DFT results

[DFT-r2SCAN] LiZnP [F-43m], at 4 GPa: calculated Eg^dir = 2.472 eV
[GW (G0W0 from PBE)] SrMg₂Sb₂ [P3̄m1], at the lattice parameters of SrMg₂Bi₂: calculated band gap Eg = 1.55 eV